GW (G0W0 from PBE) run on ScGa₂AlO₆ in R3 finished: theoretical VBM–CBM gap = 6.12 eV
PBE run on Ta₃Hf₄ZrSi₈ in Pmm2 finished: heat of formation = -0.37 eV per atom